First-principles data

| Formula | Space group | Case | Theory | Remark | Surface formation energy [J/m2] |
|---|---|---|---|---|---|
| MgSn2Sb2 | Cmc21 | (100) surface, 9.5 Å film | SG4 | doubtful: it includes the strain energy of another functional's geometry | 0.46 |
| Fr$_{2}$Ni$_{3}$Te$_{4}$(110) slab | Fmmm | 5.7-Å-thick slab | r²SCAN+rVV10 | - | 0.61 |
| LiAg$_{3}$Ru$_{2}$O$_{6}$(010) slab | C2/m | 8.9-Å-thick slab | PBEsol | - | 1.36 |
| Fe$_{3}$CoNi(110) slab | P4mm | 5.2-Å-thick slab | vdW-DF-C09 | doubtful: it includes the strain energy of another functional's geometry | 3.19 |